Formula, Space group, System, Functional, Remark, Result
Pd2 Ti1 Zn1, "I4/mmm, No. 139", -, DFT-r2SCAN, -, formation energy -0.6 eV/atom
ordered ZnS0.75Te0.25(11-20) surface, "R3m, No. 160", 3.9 Å thick film, DFT-r2SCAN, -, ionization energy 6.1 eV
Pt3In8Ga, Pm-3m, "(111) surface, 11.1 Å film", MACE-MPA-0 (machine-learned potential), -, surface energy 0.6 J/m2
Ti6VMoC4, R3m, "neutral Ti vacancy (site 1 of 2), 24-atom cell, from the pure elements", PET-OMat-S (machine-learned potential), -, formation energy 4.2 eV
In2 La1 Mg1 Zn1, "I-4m2, No. 119", "Ag_In, substitution level 1/10", DFT-r2SCAN, -, lattice constant a 4.526 Å; lattice constant c 11.98 Å; mean distance from the doped site to its 5 nearest neighbours 2.667 Å; change in volume per atom -0.873 %
H1 Nb1 S2, "R3m, No. 160", -, r2SCAN+D3(BJ), -, hole mass (harmonic mean over directions) 0.930 m_e
Co2 Fe1 Mn1, "I-4m2, No. 119", "Fe_Mn^0, 32-atom cell, μi = μi(pure element)", DFT-HSE06, doubtful: it includes the strain energy of another functional's geometry, formation energy -0.9 eV
Ru1 Sn3 Sr1, "I4mm, No. 107", "Pb_Sn (6-fold site), substitution level 1/15", DFT-r2SCAN, -, lattice constant c 11.11 Å; mean distance from the doped site to its 2 nearest neighbours 2.706 Å; change in volume per atom 0.687 %
Ge3 Ta2 Zr3, "P63/mcm, No. 193", "Nb_Zr, substitution level 1/12", DFT-PBEsol, -, density of states within about 0.4 eV of the Fermi level 0.597 states/eV per atom
Ru2CoNiGe4, Cm, "(010) surface, 3.7 Å film", vdW-DF-cx, -, calculated band gap 0.0 eV
In1 Mg5 Pd1, "P4/mmm, No. 123", "Cd_In, substitution level 1/4", DFT-r2SCAN, -, density of states within about 0.4 eV of the Fermi level 0.347 states/eV per atom
Ag8 Y1(1 0 0) surface, "I4/mmm, No. 139", 8.8 Å thick film, r2SCAN+SOC, doubtful: it includes the strain energy of another functional's geometry, surface energy 1.0 J/m2
Ba1 Cr1 Cu1 Te3, "P21/m, No. 11", -, DFT-PBEsol, -, volume 27 Å³/atom
Ti1 W1, "R3, No. 146", -, optB88-vdW, -, density of states within about 0.4 eV of the Fermi level 1.107 states/eV per atom
Cu1 Mo1 Ti2, "P4/mmm, No. 123", "Mn_Ti, substitution level 1/16", WC, doubtful: it includes the strain energy of another functional's geometry, substitution energy 0.8 eV
Ta1 W4(1 0 0) surface, "I4/m, No. 87", 10.7 Å thick film, r2SCAN+SOC, doubtful: it includes the strain energy of another functional's geometry, surface energy 3.9 J/m2